Calculated properties

Compound, Symmetry, Case, Functional, Adsorption energy of intact NH₃ (r²SCAN) [eV]
Ca₃AgSi₃(201̄) surface, C2/m, -, DFT (r2SCAN), -0.84
rock-salt BaO, Fm-3m, (100) surface, DFT (r2SCAN), -0.48
Li₂ScMg₁₅Ge₉(331) surface, F222, -, DFT (r2SCAN), -1.32
Yb₃LuNiCu₃Sn₄(011) surface, Pmc2₁, -, DFT (r2SCAN), -1.17
La₅CTe₄(001) surface, I4/m, -, DFT (r2SCAN), -0.85
TaW₃B₄(100) surface, Cm, -, DFT (r2SCAN), -1.10
Sc₂CO(101̄4) surface, R3̄m, -, DFT (r2SCAN), -0.78
TiFeNi₄Al₂(112) surface, P4/mmm, -, DFT (r2SCAN), -1.38
CaYGa₂As₃(112̄0) surface, P3m1, -, DFT (r2SCAN), -1.18
Sr₂LaIn₅As₆(112̄0) surface, P3m1, -, DFT (r2SCAN), -1.08
Ti₃Se₂S₂(101) surface, C2/m, -, DFT (r2SCAN), -1.02
Ga7Al9SiAs15, R3m, (10-11) surface, DFT (r2SCAN), -1.56
MgMnSc₄S₈(110) surface, F4̄3m, -, DFT (r2SCAN), -1.25
Sc₃O₂Se₂(101̄1) surface, R3̄m, -, DFT (r2SCAN), -1.03
Sr₂Zn₂SnSi(011) surface, Pmmn, -, DFT (r2SCAN), -0.77
NiAs-type TiAs(101̄0) surface, P6₃/mmc, -, DFT (r2SCAN), -1.18